Computed values

r2SCAN meta-GGA run on glassy InGaZnO4, O atom (bonded to 3 Ga; 3.77 Å from the defect) at an O vacancy (charge +2; the missing O was bonded to 2 In and 1 Zn; nearest metals In at 2.0 Å, In at 2.1 Å, Zn at 2.8 Å, Zn at 3.5 Å and Ga at 3.6 Å) (remark: such values missed their lab check; a learned potential made the glass; includes a lasting rearrangement of the glass) finished: NQCC C_Q for ¹⁷O = 5.88 MHz, quadrupolar asymmetry parameter η_Q = 0.34